Simulation summary

Task: estimate the HSE06 ΔSCF on r2SCAN+rVV10 geometries result for a Br atom (in Br2HOTi; bonded to Ti; one of 2 alike) of the adsorbed product of the step O-TiBr3* + H2O → O-TiBr2(OH)* + HBr (earlier: TiBr4 binds at O-H and loses Br as HBr) on (001)-oriented anatase TiO₂ after surface hydroxylation (4.7 × 10¹⁴ terminal OH groups/cm²) (at a coverage of 0.78/nm²) (remark: its lab check passed, but had no case like this; the real surface's full reconstruction is left out; the product may have lower forms).
Answer: BE(Br 3d5/2) relative to E_vac of the surface prior to adsorption (single-line experimental calibration) 74.35 eV